Q: What does AM05 give for rocksalt lithium iodide?
A: The TO phonon frequency at Γ is 134 1/cm.
Measurements on LiI (Fm-3m) find a zone-centre TO phonon of 141.6 cm⁻¹ (300 K).

Q: What does MS2 give for cubic tin monotelluride?
A: The TO phonon frequency at Γ is 29.2 1/cm.
When it is measured, the zone-centre TO phonon is 3.2 meV (rock salt, 4 K).